Calculated properties

According to PBEsol, Zr₂NbRh(1 1 0) (P4/mmm) (slab thickness = 7.0 Å) has a density of states within about 0.2 eV of the Fermi level of 1.513 states/eV per atom.